Compound  System  Method  Remark  Result
bare C54-TiSi2(001)  reaction [C5H7O2]* + Ru(tmm)(CO)3 → [C5H7O2]Ru(tmm)(CO)2* + CO (Ru(tmm)(CO)3 = tricarbonyl(trimethylenemethane)ruthenium) at a full inhibitor layer of acetylacetone (enol) (bound by Hacac → C5H7O2* + H*; 2.6 per nm²), less one molecule per cell,, 1.57 nm² cell  rev-vdW-DF2//r2SCAN+rVV10  not checked against measurements; the slab has a lower form; the top may be a constrained point on the way into the layer  transition-state energy (relative to the separated reactants) 0.37 eV
(111) surface of iridium with 25% of its fcc hollows occupied by oxygen in a 2×2 superstructure  C atom (in C2H5Ga; bonded to 2 H, C and Ga) of reacted GaEt3 (split into C2H5Ga (on Ir and O), C2H5 (on O) and C2H5 (on Ir)), coverage 0.98 per nm²  RPBE ΔSCF on r2SCAN+rVV10 geometries  its lab check passed, but had no case like this; other products may be lower  core-level C 1s binding energy (from the Fermi level, calibrated to one measured line) 283.59 eV
dissociation of adsorbed NH2NH into adsorbed NHNH and H on Ru(0001)  -  RPBE//rev-vdW-DF2  -  activation barrier from the adsorbed reactant 1.29 eV
otherwise clean (11-20)-oriented GaN surface  reaction NH3(g) + CH3* → NH2* + CH4(g) (exchange with a surface group; the molecule's H atom bonds to the surface group's C atom, and the rest of the molecule stays on the surface) at a surface Ga atom, a neighbouring N bears H, 1.14 nm² cell  r2SCAN+rVV10  not checked against measurements  adsorption energy before reaction (negative if bound) -1.82 eV; reaction energy (from the separated reactants to the separated products) 0.19 eV
a-InGaZnO4 cooled at a rate of 270 × 10¹² K/s  O atom (of a hydroxyl; neighbours Ga at 1.95 Å (which has 4 O), In at 2.29 Å (6 O); H at 0.974 Å; 0.97 Å from the defect) at interstitial H (charge -1; as a hydroxyl; nearest metals Ga at 2.4 Å, In at 2.5 Å, Zn at 2.6 Å, In at 2.7 Å and Zn at 2.7 Å)  HSE06 ΔSCF on r2SCAN geometries  a learned potential made the glass; it may ionize in a larger cell; metals trap two of the electrons, and in HSE06 such forms are almost never as stable as charge +1; includes a lasting rearrangement of the glass; without the cell's charged background, about 0.2 eV higher per unit of positive charge  core-level O 1s binding-energy shift (relative to its element's mean in the defect-free film) 1.46 eV
gaseous Mo(O)EtCl⁺  doublet, cation of: chloro(ethyl)oxomolybdenum  ωB97X-D3(BJ)  -  zero-point energy 1.881 eV
amorphous In-Ga-Zn oxide (In:Ga:Zn = 1:1:2)  Ga atom (bonded to 4 O; 3.15 Å from the defect) at interstitial H (charge -1; as a hydroxyl; nearest metals In at 2.5 Å, In at 2.6 Å, In at 2.8 Å, Zn at 2.8 Å and Ga at 3.0 Å)  r²SCAN  such values missed their lab check; a learned potential made the glass; metals trap two of the electrons, and in HSE06 such forms are almost never as stable as charge +1; includes a lasting rearrangement of the glass  quadrupole coupling C_Q of ⁷¹Ga 22.5 MHz; field-gradient asymmetry η 0.15
gaseous OAc  name: the neutral radical of the acetato ligand  ωB97X-D3(BJ)  -  Hirshfeld charge on the CH3 group 0.13 e; Hirshfeld charge on the C atom that bears no H 0.19 e; Hirshfeld charge on each O atom -0.16 e; Hirshfeld spin population on the CH3 group 0.01; Hirshfeld spin population on the C atom that bears no H 0.02; Hirshfeld spin population on each O atom 0.48
an isolated pair of neutral Sn and Os atoms  lowest electronic state found, relative to the separate atoms  scalar-relativistic MP2  not checked against measurements; lacks spin-orbit coupling, which matters here  interaction energy (1.1 Å apart) 190.2 eV; interaction energy (1.2 Å apart) 122.6 eV; interaction energy (1.3 Å apart) 78.94 eV; interaction energy (1.4 Å apart) 50.70 eV; interaction energy (1.5 Å apart) 32.38 eV; interaction energy (1.6 Å apart) 20.50 eV
the CsCl-type RuAl(110) / 4 atomic planes of Mo2N (fcc metal with ordered N in half of its octahedral holes)(001) / CsCl-type RuAl(110) junction  listed from the bottom up, matched at 7:5:7 surface cells, strained by up to 1.2%, each crystal's close-packed rows turned from the last one's by 9° then 9°  PBEsol + Landauer transport  the same calculation in r2SCAN missed its lab check on sharp joins of pure metals; an idealized interface  specific resistance 3.43 fΩ m²; mean electron reflection probability 82.4 %; Landauer conductance per area 0.2404 ×10¹⁵ S/m²
surface reaction cyclo[C(CH2CH3)(O)CHCHCHCHCH](a) → CH3CH2C(O)CHCHCHCHCH(a) on the Mo(110) facet  -  r2SCAN+rVV10//rev-vdW-DF2  the same calculation in rev-vdW-DF2 missed its lab check  activation barrier from the adsorbed reactant 0.43 eV
β-SiC  nickel substitutional on carbon, neutral  GGA-PBEsol  from a small supercell, whose images affect the defect strongly; the force constants are rough  on-site force constant of Ni (softest direction) 11.9 eV/Å²; on-site force constant of Ni (intermediate direction) 16.9 eV/Å²; on-site force constant of Ni (stiffest direction) 28.1 eV/Å²
bare RuAl (110) substrate  F atom (bonded to Al and Ru of the surface) of reacted MoF6 (split into F5Mo (on Al and Ru) and F (on Al and Ru)), coverage 1.00 per nm²  RPBE ΔSCF on r2SCAN+rVV10 geometries  not checked against measurements; other products may be lower  core-level F 1s binding-energy shift (relative to F bonded to Mo in gaseous MoF6, after adding the adsorbate-free surface's work function) -4.13 eV
N diffusion along the Σ3(111)[1-10] symmetric tilt GB in fcc Rh  -  r²SCAN  this method missed its lab check  migration barrier of the interstitial N (along [1-10]) 1.07 eV; migration barrier of the interstitial N (along [11-2]) 1.07 eV
amorphous Al2O3 surface with an OH density of 7.2 nm⁻²  full inhibitor layer of benzotriazole (bound by benzotriazole + OH* → C6H4N3* + H2O), 1.11 nm² cell, 3.6 molecules per nm²  rev-vdW-DF2//r2SCAN+rVV10  r2SCAN+rVV10 missed its lab check on layers' densities and losses; one patch of a glass that a learned potential made; the slab has a lower form  mean reaction energy per molecule -0.43 eV; reaction energy of putting back the most weakly held molecule -0.16 eV
Si(100)-(2×1), with one OH and one H on each dimer, and every OH on the same side of the row  surface O atom (bonded to 2 Si; 1.4 Å below the adsorbate-free surface's top heavy atom) beside reacted H2O2 (split into 2 × OH (on Si)), coverage 0.85 per nm²  r2SCAN+rVV10  other products may be lower  shortest bond length O-Si 1.63 Å; longest bond length O-Si 1.66 Å
In1 P1  boron substitutional on indium, neutral  HSE06 (partly with r2SCAN force constants) + T-matrix and Boltzmann transport  the same calculation in r2SCAN missed its lab check  lattice thermal conductivity at 300 K (1e17 defects/cm³) 71.5 W/(m K); lattice thermal conductivity at 300 K (1e18 defects/cm³) 69.8 W/(m K); lattice thermal conductivity at 300 K (1e19 defects/cm³) 58.0 W/(m K); lattice thermal conductivity at 300 K (1e20 defects/cm³) 28.9 W/(m K); lattice thermal conductivity at 300 K (1e21 defects/cm³) 11.1 W/(m K)
the reaction MoF6* + SiH3* → MoF5* + SiH3F* on Si-terminated hexagonal MoSi2(10-11)  -  rev-vdW-DF2  this method puts whole depositions too far uphill; the surface itself rearranges  reaction energy (each species adsorbed separately) -0.26 eV
hydroxylated monoclinic ZrO2(-111), with 4.5 bridging OH per nm²  adsorbed product of the step O-H* + Zr(NEtMe)4 → O-Zr(NEtMe)3* + HNEtMe, coverage 0.75 per nm²  r2SCAN on r2SCAN+rVV10 geometries  the product may have lower forms  shift of the vacuum level by the adsorbate (relative to the adsorbate-free surface) -0.31 eV
O2_i molecule in a-In-Ga-Zn-O at an In:Ga:Zn atomic ratio of 3:1:1  charge -1, as a superoxide ion, with O bonded to Ga at 1.99 Å, In at 2.60 Å, and O bonded to In at 2.24 Å, In at 2.42 Å  r²SCAN  a learned potential made the glass  O-O bond length 1.337 Å; highest harmonic wavenumber of the defect's atoms, with the host held 1063 cm-1; mean Bader charge of that O -0.45 e
gas-phase reaction GaMe2(hmds) → GaMe2 + hmds  hmds: bis(trimethylsilyl)amido  ωB97M(2)//PBE0-D3(BJ)  not checked against measurements  bond dissociation enthalpy at 298 K 413.6 kJ/mol
SrZrO3 perovskite  stress-free, space group Pnma  HSE06 on r2SCAN+rVV10 geometries  not checked against measurements  computed band gap 5.35 eV
gaseous SbH(NMe2)  name: (dimethylamido)hydridoantimony  ωB97M-V//ωB97X-D3(BJ)  not checked against measurements  adiabatic electron affinity 1.15 eV
In-doped m-HfO2 (P21/c), 6.25 cat% In, with 1.56% compensating O vacancies  clamped to the polar phase's (001) plane at 0% biaxial strain, in its own lowest orientation, one quasi-random Hf30In2O63 cell  r²SCAN  not checked against measurements  mean static permittivity (at fixed strain) 17.4; static permittivity normal to the film (at fixed strain, with its long axis along the film's normal and its twofold axis in the film's plane) 14.8; mean optical permittivity 4.53; lowest principal static permittivity (at fixed strain) 14.5; middle principal static permittivity (at fixed strain) 18.8; highest principal static permittivity (at fixed strain) 19.0